Simulation summary

[RPBE] tetragonal tin monophosphide, (100) slab, 7.6 Å thick film: ionization potential = 4.47 eV
[DFT (PBEsol)] wurtzite zinc selenide, (10-10) slab, 3.4 Å thick film: ionization potential = 5.72 eV [experiment: ZnSe (F-43m): ionisation energy 6.76 eV]